First-principles data

Formula & Symmetry & Case & Theory & Work function [eV] \\
\hline
YGa2 & P6/mmm & (10-11) surface, ending in Ga over Y & r²SCAN & 4.09 \\